Computed values

ordered ZnS0.5Te0.5 (11-20) surface (R3m), 8.1 Å film by MACE-MPA-0 (machine-learned potential) -> E_surf 0.2 J m⁻²
zinc-blende gallium arsenide (110) surface (F-43m), 16.0 Å film by MACE-MPA-0 (machine-learned potential) -> E_surf 0.6 J m⁻²; vs lab value: surface energy 0.73 J/m² (single crystal, (110) face, indentation bend fracture)
Cd2Mn3Te5 (11-20) surface (R3m), 4.5 Å film by GGA-PBEsol (remark: not the ground state) -> E_surf 0.3 J m⁻²
Nb2AlC MAX phase (10-10) surface (P63/mmc), 8.1 Å film by GGA-PBE -> E_surf 2.8 J m⁻²